First-principles data

| Crystal | Symmetry | Case | Theory | Electron affinity χ [eV] |
|---|---|---|---|---|
| Cu2CdSnTe3S | Cm | (010) surface, ending in Cu over 2 Te, from the bulk band edges | HSE06 | 4.95 |
| KIn3Cr2O8(OH)6 | R-3m | (01-12) surface, ending in O over 2 O, O and Cr, from the bulk band edges | r2SCAN | 5.07 |